DFT results

* Al2NP (space group P3m1), Se substituting for P (site 2 of 2), 1 in 8: GGA-PBEsol substitution energy 0.12 eV
* Ag2W2O7 (space group P-1), vanadium-on-W substitution (5-fold site), 1 in 8: HSE substitution energy 1.48 eV
* Ta5C2N3 (space group Cm), Nb-on-Ta substitution (Nb_{Ta}) (site 5 of 5), 1 in 15: PET-OMat-S (machine-learned potential) substitution energy 0.14 eV
* Zr3AlC2 MAX phase, Ta-on-Zr substitution (Ta_{Zr}) (3-fold site), 1 in 24: r²SCAN+SOC substitution energy 0.18 eV
* Y2Pt4NiGa3 (space group C222), Cd-on-Ga substitution (Cd_{Ga}) (8-fold site), 1 in 9: HSE (remark: doubtful: it includes the strain energy of another functional's geometry) substitution energy 0.88 eV
* Al8C3N4 (space group R-3m), Br substituting for C (4-fold site), 1 in 9: HSE substitution energy 3.70 eV
* Mg3ZnO4 (space group P-43m), Ga-on-Zn substitution (Ga_{Zn}), 1 in 4: revTPSS (remark: doubtful: it includes the strain energy of another functional's geometry) substitution energy 0.21 eV
* KYIn2Cl6 (space group R3), Ti-on-Y substitution (Ti_{Y}), 1 in 4: LDA (remark: doubtful: it includes the strain energy of another functional's geometry) substitution energy 3.01 eV
* Pt7In (space group Fm-3m), Pb-on-In substitution (Pb_{In}), 1 in 4: HSE substitution energy 1.24 eV
* Au, substitutional In (In_{Au}), 1 in 27: OFR2 (remark: doubtful: it includes the strain energy of another functional's geometry) substitution energy -0.82 eV
* K3NO3 (space group I4cm), Cl substituting for O (6-fold site), 1 in 12: MS-B86bl substitution energy -1.38 eV
* PtTe (space group R-3m), Se substituting for Te, 1 in 26: HSE06+D3(BJ) substitution energy 0.26 eV